Calculations on DyBi₂O₄Br (P4/mmm, no. 123) with DFT (r2SCAN) yield a mn* parallel to the (001) plane of 0.22 mₑ and an electron mass parallel to the c-axis of 0.48 mₑ.
With DFT (r2SCAN), we obtain for AcGaZrO₅ (C2/c, no. 15) an effective mass of electrons along the crystallographic b axis of 0.41 mₑ, an electron effective mass at 12° from the normal to the bc plane of 0.48 mₑ and an effective electron mass at 12° to the c direction of 0.53 mₑ.
With DFT (r2SCAN), we obtain for Ba5Pt2O9 (P321) a mn* parallel to the (001) plane of 7.3 mₑ and an electron mass parallel to the c-axis of 4.7 mₑ.
With DFT (r2SCAN), we obtain for LiHF2 (R-3m) a mn* parallel to the (001) plane of 0.74 mₑ and an electron mass parallel to the c-axis of 0.79 mₑ.
With r²SCAN+U, we obtain for RbFeMo2O8 (P-3m1) a mn* parallel to the (001) plane of 2.2 mₑ.
With r²SCAN+rVV10, we obtain for C₁₉H₁₆ClNO₃ (P2₁, no. 4) an effective mass of electrons along the crystallographic b axis of 6.5 mₑ.
With r²SCAN+rVV10, we obtain for C20H20AgF6N4P (I-4) a mn* parallel to the (001) plane of 7.9 mₑ and an electron mass parallel to the c-axis of 2.1 mₑ.
With DFT (r2SCAN), we obtain for Ga₃Cm(BO₃)₄ (R32, no. 155) a mn* parallel to the (001) plane of 13 mₑ and an electron mass parallel to the c-axis of 16 mₑ.
Calculations on Cs₃Ag₃Sb₂ (R-3m, no. 166) with r²SCAN+rVV10 yield a mn* parallel to the (001) plane of 0.34 mₑ and an electron mass parallel to the c-axis of 0.76 mₑ.
With r²SCAN+rVV10, we obtain for (NH₄)₂Si(NH₃)S₃·2NH₃ (P-1, no. 2) an electron effective mass me* at 21° to [110] of 0.36 mₑ, an electron effective mass me* at 22° to [1−11] of 0.41 mₑ and an electron effective mass me* at 6° to [1−1−1] of 0.49 mₑ.
With DFT (r2SCAN), we obtain for LaSiAs₃ (Pna2₁, no. 33) an electron effective mass along the a axis of 0.19 mₑ, an electron mass parallel to the c-axis of 0.82 mₑ and an effective mass of electrons along the crystallographic b axis of 16 mₑ.
With DFT (r2SCAN), we obtain for Gd2Cu2O2SeS (P4mm) a mn* parallel to the (001) plane of 0.35 mₑ and an electron mass parallel to the c-axis of 0.61 mₑ.
Calculations on Zn2SnS4 (P-42m) with DFT (r2SCAN) yield a mn* parallel to the (001) plane of 0.26 mₑ and an electron mass parallel to the c-axis of 0.25 mₑ.
With r²SCAN+rVV10, we obtain for Tl₂MnCrS₄ (Fddd, no. 70) an electron effective mass along the a axis of 0.87 mₑ, an effective mass of electrons along the crystallographic b axis of 1.4 mₑ and an electron mass parallel to the c-axis of 13 mₑ.
Calculations on Cs₂NpSnS₄ (P2/m, no. 10) with r²SCAN+rVV10 yield an effective mass of electrons along the crystallographic b axis of 3.3 mₑ, a [10−1]-direction electron mass of 12 mₑ and an electron effective mass me* at 8° to [101] of 19 mₑ.
With r²SCAN+rVV10, we obtain for Rb₃AcPu₂Te₆ (C2/m, no. 12) an electron effective mass along the a axis of 7.5 mₑ and an effective mass of electrons along the crystallographic b axis of 8.4 mₑ.
Calculations on RbLaO₂ (P6₃/mmc, no. 194) with DFT (r2SCAN) yield a mn* parallel to the (001) plane of 0.87 mₑ and an electron mass parallel to the c-axis of 0.73 mₑ.
With DFT (r2SCAN), we obtain for veszelyite (Cu₂Zn(PO₄)(OH)₃·2H₂O) an effective mass of electrons along the crystallographic b axis of 5.8 mₑ and a me* at 2° from a of 13 mₑ.
With r²SCAN+U, we obtain for BaFe4Sb2O12 (I4/m) a mn* parallel to the (001) plane of 47 mₑ and an electron mass parallel to the c-axis of 3.3 mₑ.
With DFT (r2SCAN), we obtain for Rb₄PtO₄ (C2/m, no. 12) an electron effective mass me* at 24° to [101] of 46 mₑ.
Calculations on K₃Cu₃As₂ (R-3m, no. 166) with DFT (r2SCAN) yield a mn* parallel to the (001) plane of 0.35 mₑ and an electron mass parallel to the c-axis of 0.82 mₑ.
Calculations on CoGaSe₃ (Pnma, no. 62) with DFT (r2SCAN) yield an effective mass of electrons along the crystallographic b axis of 1.5 mₑ, an electron mass parallel to the c-axis of 1.5 mₑ and an electron effective mass along the a axis of 2.0 mₑ.
With r²SCAN+rVV10, we obtain for Ba2GeS4 (Pnma) an effective mass of electrons along the crystallographic b axis of 0.32 mₑ, an electron mass parallel to the c-axis of 0.70 mₑ and an electron effective mass along the a axis of 4.2 mₑ.
With DFT (r2SCAN), we obtain for Sr3Sc2O5Cl2 (I4/mmm) a mn* parallel to the (001) plane of 0.57 mₑ.
Calculations on Na₂HPO₄ (P2₁, no. 4) with DFT (r2SCAN) yield an effective mass of electrons along the crystallographic b axis of 0.49 mₑ, a me* at 3° from a of 0.51 mₑ and an electron m* at 3° relative to the a–b plane normal of 0.54 mₑ.
With DFT (r2SCAN), we obtain for Rb₂CaH₄ (I4/mmm, no. 139) a mn* parallel to the (001) plane of 0.55 mₑ and an electron mass parallel to the c-axis of 16 mₑ.
With r²SCAN+U, we obtain for BaBe₂MnCl₈ (R-3, no. 148) a mn* parallel to the (001) plane of 7.3 mₑ and an electron mass parallel to the c-axis of 8.6 mₑ.
With DFT (r2SCAN), we obtain for Ge7Si9 (P1) a conduction-band effective mass 4° off the ac-plane normal of 0.22 mₑ, a me* at 4° from a of 0.26 mₑ and an effective electron mass at 2° to the c direction of 0.79 mₑ.
With r²SCAN+rVV10, we obtain for C₃₂H₃₂N₆O₂ (P-1, no. 2) an effective electron mass at 6° to the c direction of 6.5 mₑ and an electron effective mass me* at 10° to [1−10] of 16 mₑ.
Calculations on C₄H₆N₆O (Cc, no. 9) with r²SCAN+rVV10 yield an electron effective mass at 33° from the normal to the bc plane of 4.6 mₑ, an electron effective mass me* at 15° to [10−1] of 9.8 mₑ and an effective mass of electrons along the crystallographic b axis of 41 mₑ.
Calculations on VOBrCl (C2, no. 5) with r²SCAN+U+rVV10 yield an effective mass of electrons along the crystallographic b axis of 0.72 mₑ and an electron mass parallel to the c-axis of 34 mₑ.
Calculations on Na₃La₂SmS₆ (C2/m, no. 12) with r²SCAN+rVV10 yield an effective mass of electrons along the crystallographic b axis of 0.60 mₑ, an electron effective mass at 5° from the normal to the bc plane of 0.61 mₑ and an effective electron mass at 5° to the c direction of 0.65 mₑ.